Simulation summary

- gas-phase abstraction Mo(PhEt)2 + H → Mo(cyclo[C(CH2CH2)CHCHCHCHCH])(PhEt) + H2, PhEt: ethylbenzene: ωB97X-D3(BJ) reacting C-H bond length in reactant 1 1.10 angstrom, MBO(C–H) for the reacting bond in the first reactant 0.97, Mo Hirshfeld charge (first reactant) 0.24 e, reaction-centre C charge in the first reactant by Hirshfeld partitioning -0.12 e